DFT results

r2SCAN+rVV10 run on amorphous HfO2 with 6.7 OH per nm², Cl atom (bonded to Si, and to Hf of the surface) of intact adsorbed Si2Cl6, coverage 0.84 per nm² (remark: one small patch, and a learned potential made the glass; at best metastable, as a reacted form is lower) finished: chlorine–silicon bond length = 2.38 Å, d(Cl–Hf_surf) = 2.67 Å, height above the topmost non-hydrogen atom of the adsorbate-free surface = -0.6 Å
RPBE at r2SCAN's lattice run on Si, pair made of interstitial Cl and a Se substitutional, q = 0, point group Cs finished: length of the Cl–Si bond at the defect center in a supercell of 64 lattice sites with single-k-point sampling = 2.095 Å